Calculated properties

gas-phase dissociation c-C4H2F6 → C4H2F5 (SMILES F[C]1CC(F)(F)C1(F)F) + F, parent molecule: 1,1,2,2,3,3-hexafluorocyclobutane by B2GP-PLYP-D3(BJ)//ωB97X-D3(BJ) (remark: not checked against measurements) -> ΔE_diss(0 K) 4.96 eV
gas-phase reaction BH2(nPr) → BH + C3H8 by PBE0-D3(BJ) -> imaginary frequency of the transition state (absolute value) 913 cm-1, B···H separation in the TS structure for the bond undergoing scission 1.282 Å, B···C separation in the TS structure for the bond undergoing scission 2.050 Å, forming C-H bond length in the transition state 1.333 Å
Li5In4 (P-3m1), r²SCAN geometry by LAK -> ρ₀λ product along a (constant mean free path approximation) 24.8 ×10⁻¹⁶ Ω m², (ρ₀λ)_c, constant mean free path 24.0 ×10⁻¹⁶ Ω m², constant-mean-free-path ρλ (harmonic mean over the three principal axes) 24.5 ×10⁻¹⁶ Ω m²
bare ruthenium(0001), reaction Ru(tmm)(CO)3 → C7H5O3Ru* + H* (by C-H scission; Ru(tmm)(CO)3 = tricarbonyl(trimethylenemethane)ruthenium) at a full inhibitor layer of 1,2,4-triazole (bound by triazole → C2H3N3*; 3.8 per nm²), 1.57 nm² periodic slab model by optB88-vdW//r2SCAN+rVV10 (remark: not checked against measurements) -> transition-state energy relative to the separated reactants 0.65 eV, ΔE‡ (from the adsorbed state) 1.44 eV, inhibitor-induced shift in transition-state energy (inhibited minus uninhibited surface, each at its best site) 3.38 eV, ΔE, separated reactants → adsorbed products -0.03 eV
β-phase Si3N4 (0001) surface with areal densities of 6.0 NH2/nm² and 6.0 NH/nm², loss peak (mostly the scissor of NH2 bonded to Si) in the infrared difference spectrum (after less before, reacting groups only, field normal to the surface, 20 cm-1 line width) of the step N-H* + SiMe3Cl → N-SiMe3* + HCl, slab model with a cell area of 1.5 nm² by r2SCAN+rVV10 (remark: such values missed their lab check in r2SCAN+rVV10; the product may have lower forms) -> harmonic normal-mode frequency 1529 cm-1
monoclinic (P21/c) ZrO2 with Gd on 6.25% of the cation sites, Ce on 3.12% of the cation sites and compensating vacancies on 1.56% of the O sites, stress-free, one quasi-random Zr29Gd2CeO63 cell by r2SCAN+rVV10 -> direction-averaged clamped-strain static permittivity 20.5, lowest principal low-frequency permittivity at constant strain, electronic plus ionic 17.2, median principal value of the static relative permittivity tensor, constant strain 21.4, largest principal static dielectric constant at fixed strain 22.8
SnSe2 monolayer on a polar CuInP2Se6 monolayer, commensurate √3×√3/1×1 stack, 30° relative rotation, matching strain applied to the polar layer, its dipole moment directed away from SnSe2, which faces its copper-free side by HSE06-D3(BJ) on r2SCAN+rVV10 geometries (remark: not checked against measurements) -> electrostatic potential step ΔV (upper minus lower vacuum) -0.423 V
gaseous thd⁺, singlet, rearranged, cation of: the neutral radical of the 2,2,6,6-tetramethyl-3,5-heptanedionato ligand by ωB97X-D3(BJ) -> shortest carbon–hydrogen distance 1.089 Å, shortest C-C distance 1.355 Å, shortest carbon–oxygen distance 1.137 Å